Task: estimate the r²SCAN+rVV10 result for cubic F6 Mg1 Mn1 Rb2 (Fm-3m).
Answer: calculated maximum bandgap in the neighbourhood of the Fermi energy 4.032 eV and calculated highest occupied to lowest unoccupied eigenvalue gap 4.032 eV